{"compound": "SiC", "space_group": "F-43m", "system": "interstitial F at the Si core of the Lomer edge dislocation, Burgers vector 1/2⟨110⟩, line along ⟨110⟩, glide plane (001), core structure: 5/7 ring, one defect per 12.3 Å of line", "method": "r²SCAN", "remark": "the crystal between the cell's cores is strongly sheared", "shortest interatomic distance from F in the bulk crystal (charge state +1) [Å]": 1.52, "Löwdin partial charge of F in the bulk for the +1 charge state [e]": -0.26}
{"compound": "Ta", "space_group": "Im-3m, no. 229", "system": "F on an interstitial site at the 1/2⟨111⟩ dislocation of screw character, Burgers vector b = 1/2⟨111⟩, ξ = ⟨111⟩, linear defect density of 1 per 8.5 Å", "method": "GGA-PBEsol", "F nearest-neighbour distance in bulk [Å]": 2.05, "Lowdin charge of F, bulk [e]": -0.28}
{"compound": "InP", "space_group": "F-43m, no. 216", "system": "F interstitial at the In-core 30° Shockley partial dislocation, Burgers vector 1/6⟨112⟩, line along ⟨110⟩, glide plane (111), core structure: glide set, with its core atoms paired along the line, one defect per 16.7 Å of line", "method": "r²SCAN", "shortest interatomic distance from F in the bulk crystal (charge state -1) [Å]": 2.41, "Löwdin partial charge of F in the bulk for the -1 charge state [e]": -0.54}